Tris(acetylacetonato)ruthenium adsorbed on a full inhibitor layer of (dimethylamino)trimethylsilane (bound by SiMe3(NMe2) + H* → SiC3H9* + C2H7N; 0.7 per nm²) on SiOCH, modeled as methylated amorphous SiO2 with 2.8 Si-CH3 and 1.4 OH per nm² (1.45 nm² surface unit cell) was studied in transition-state theory on r2SCAN+rVV10 (remark: not checked against measurements; crowded by its periodic images; one patch of a glass that a learned potential made; the slab may have a lower form; with estimated vibrations), where its k_B T² d ln k_des/dT for molecular desorption at 250 °C equals 1.00 eV, its base-10 logarithm of the Arrhenius A factor for non-dissociative desorption in s⁻¹ at 250 °C equals 19.3, its log10 of the rate coefficient for molecular desorption in s⁻¹ at 150 °C equals 7.3, its log10 of the rate coefficient for molecular desorption in s⁻¹ at 250 °C equals 9.6 and its log10 of the rate coefficient for molecular desorption in s⁻¹ at 350 °C equals 11.2.